DFT results

Task: estimate the GFN1-xTB (tight binding) result for rhombohedral InGa3P3Sb (space group R3m) (+1% biaxial strain in the (0001) plane).
Answer: softest optical mode frequency at q = 0 (negative if unstable) 34.01 1/cm

Q: What does HSE give for SrCa4CdSe6 (space group C2/m)?
A: The softest optical mode frequency at q = 0 (negative if unstable) is 50.66 1/cm.

Q: What does HSE give for Na4H2O2BrCl (space group Pm) (-3% uniaxial strain along [010], other dimensions held)?
A: The softest optical mode frequency at q = 0 (negative if unstable) is 66.82 1/cm.

Q: What does r²SCAN give for orthorhombic MnNi5 (space group Cmmm) (+1.12% shear strain between [100] and [010])?
A: The softest optical mode frequency at q = 0 (negative if unstable) is 188.6 1/cm.

Q: What does HISS give for cubic Mo3As (space group Pm-3n) (on the lattice of Nb3As)?
A: The softest optical mode frequency at q = 0 (negative if unstable) is 58.38 1/cm.

Task: estimate the GGA-PBEsol result for trigonal In2CF2 (space group P-3m1).
Answer: softest optical mode frequency at q = 0 (negative if unstable) 112.8 1/cm

Q: What does PET-OMat-S+D3(BJ) (machine-learned potential) give for monoclinic sulfur mononitride (NS) (space group P2_1/c) (remark: doubtful: a label or description may not fit the structure that was computed)?
A: The softest optical mode frequency at q = 0 (negative if unstable) is 95.14 1/cm.

Q: What does r²SCAN give for hexagonal niobium diboride (NbB2) (space group P6_3/mmc)?
A: The softest optical mode frequency at q = 0 (negative if unstable) is 119.0 1/cm.

Q: What does HSEsol give for tetragonal CaCuGe (space group P4/nmm)?
A: The softest optical mode frequency at q = 0 (negative if unstable) is 80.15 1/cm.

Q: What does r²SCAN give for monoclinic GaB3Sb2As2 (space group Cm) (+2% uniaxial strain along [010]) (remark: doubtful: differences from other cells or methods may come from unequal k-meshes, smearings or other settings)?
A: The softest optical mode frequency at q = 0 (negative if unstable) is 47.06 1/cm.

Task: estimate the GGA-PBEsol result for tetragonal lanthanum oxybromide (LaOBr) (space group P4/nmm) (at 1 GPa).
Answer: softest optical mode frequency at q = 0 (negative if unstable) 96.40 1/cm

Task: estimate the PET-MAD-S 1.6 (machine-learned potential) result for tetragonal HfWCu (space group P4/nmm).
Answer: softest optical mode frequency at q = 0 (negative if unstable) 75.29 1/cm

Q: What does rVV10 give for tetragonal Pd2PtSn (space group P4/mmm)?
A: The softest optical mode frequency at q = 0 (negative if unstable) is 91.66 1/cm.

Task: estimate the GGA-PBEsol result for orthorhombic Zr2Ni2Sn (space group Cmmm) (+1.5% biaxial strain in the (010) plane).
Answer: softest optical mode frequency at q = 0 (negative if unstable) 86.99 1/cm

Q: What does GGA-PBEsol give for monoclinic K3RbIn2Sb2 (space group Pm)?
A: The softest optical mode frequency at q = 0 (negative if unstable) is 23.49 1/cm.

Task: estimate the PET-OMAD-S (machine-learned potential) result for monoclinic Ca2Ti2SnSiO10 (space group C2) (+0.75% biaxial strain in the (010) plane).
Answer: softest optical mode frequency at q = 0 (negative if unstable) -150.4 1/cm

Task: estimate the HSE result for cubic potassium tantalate (KTaO3) (space group Pm-3m) (+1.2% shear strain between [001] and [110]).
Answer: softest optical mode frequency at q = 0 (negative if unstable) -42.14 1/cm

Q: What does MACE-MPA-0 (machine-learned potential) give for tetragonal Co3GeAl2 (space group P4/mmm)?
A: The softest optical mode frequency at q = 0 (negative if unstable) is 129.8 1/cm.

Q: What does HSE give for Cr3Si-type Mo3Sn (+1.6% biaxial strain in the (110) plane, other dimensions held)?
A: The softest optical mode frequency at q = 0 (negative if unstable) is 96.60 1/cm.

Q: What does EAM (force field) give for tetragonal Ti4Fe (space group I4/m)?
A: The softest optical mode frequency at q = 0 (negative if unstable) is 140.0 1/cm.

Q: What does r²SCAN give for cubic ordered Zr0.5Hf0.5V2 (space group F-43m)?
A: The softest optical mode frequency at q = 0 (negative if unstable) is -86.95 1/cm.

Task: estimate the r²SCAN result for LiO8 (space group Cm) (+4.5% shear strain between [010] and [100]) (remark: doubtful: the cells may differ in a second way, such as a distortion that only some of them made, so their differences needn't come from the stated change).
Answer: softest optical mode frequency at q = 0 (negative if unstable) 50.06 1/cm

Q: What does CHGNet 0.3.0 (machine-learned potential) give for trigonal Fe7Al2 (space group P-3m1) (at 3 GPa)?
A: The softest optical mode frequency at q = 0 (negative if unstable) is 75.61 1/cm.

Q: What does GGA-PBEsol give for rhombohedral MgLa2GeO6 (space group R-3) (at 10 GPa)?
A: The softest optical mode frequency at q = 0 (negative if unstable) is 31.71 1/cm.